Computed values

- underdense amorphous InGaZnO4 of density 5.24 g/cm³, O atom (bonded to 2 Ga and 1 Zn; 3.44 Å from the defect) at an O vacancy holding two H (charge 0; as two H on metals; the missing O was bonded to 1 In, 1 Ga and 1 Zn; nearest metals Ga at 1.7 Å, Zn at 1.8 Å, In at 2.7 Å, Zn at 2.8 Å and In at 3.5 Å): LAK on r²SCAN geometries (remark: such values missed their lab check; a learned potential made the glass) nuclear quadrupole coupling constant C_Q of ¹⁷O 4.13 MHz